compound, space group, system, method, result
Cu, -, -, PBEsol, N(E) within ~0.2 eV of E_F 0.296 states/eV per atom; average electron speed at the Fermi level 10.98 10⁵ m/s
CoAgAl2, No. 123, constrained to the CoCuAl2 lattice, PBEsol, N(E) within ~0.2 eV of E_F 0.407 states/eV per atom; average electron speed at the Fermi level 5.557 10⁵ m/s; spin polarization ratio near the Fermi energy -17.79 %
TaMoC2, No. 123, +2% uniaxial strain parallel to [110], PBEsol, N(E) within ~0.2 eV of E_F 0.473 states/eV per atom
Rh, -, -, r²SCAN, N(E) within ~0.2 eV of E_F 1.292 states/eV per atom; average electron speed at the Fermi level 6.189 10⁵ m/s